Formula; Space group; Case; Method; Result
CdSnCl6; R-3, No. 148; (10-10) facet, 9.0 Å film; DFT-PBEsol; electron affinity 5.98 eV
Ta2WPt; Ama2; -; EAM (force field); bulk modulus 218 GPa